First-principles data

Within r2SCAN, decohesion at a (111) layer of indium atoms substituting for silicon in cubic cobalt disilicide (space group Fm-3m, #225) (fluorite (C1) structure, 2.05 In atoms/nm², i.e. 1 per 4 primitive cells of the cleavage plane, no net charge in the cell, fracture between atomic planes separated by 1.53 Å, both surfaces terminated by Si, In located on the relaxed fracture surface) is found to have a q<sub>Bader</sub>(In) of 0.44 e, a minimum In-Co distance of 2.608 angstrom and a height of indium relative to the outermost substrate atom of 0.81 angstrom.
An In atom occupying a Ti lattice site (In<sub>Ti</sub>) in cubic titanium nitride (space group Fm-3m, #225) was studied in r2SCAN, where its q<sub>Bader</sub>(In) equals 1.73 e, its In site moment, m(In) equals 0 μB and its minimum In-N distance equals 2.19 angstrom.